Simulation summary

- MnNiZnCd5 (space group Amm2): r²SCAN (remark: doubtful: it includes the strain energy of another functional's geometry) energy of mixing from MnNiZn6 and MnNiCd6 in the P4/mmm structure 25.80 meV/atom